Simulation summary

PBEsol run on TiNb2CN2 (P-6m2) finished: ΔHf = -1.05 eV per atom
PBEsol run on B2 TaMo finished: ΔHf = -0.19 eV per atom
PET-MAD-S 1.6 (machine-learned potential) run on TlGaSe2 (I4/mcm) finished: ΔHf = -0.69 eV per atom
RPBE run on IrPtSi₂ (#123) finished: ΔHf = -0.22 eV per atom